- fluorinated α-Al2O3(0001) with 15.3 bridging F per nm², recoil ejection of F from the surface, kick 25° from the outward normal at a random open azimuth to the F atom, which has 2 F-Al bonds to the surface and is outermost, 1.37 nm² cell at 0 K, one trajectory after a recoil of 9.549 eV: r²SCAN molecular dynamics rise of the F (at 6.6 fs) 0.57 Å, rise of the F (at 13.12 fs) 1.06 Å, rise of the F (at 20.9 fs) 1.55 Å, rise of the F (at 30.24 fs) 2.04 Å, rise of the F (at 41.29 fs) 2.54 Å, rise of the F (at 53.9 fs) 3.04 Å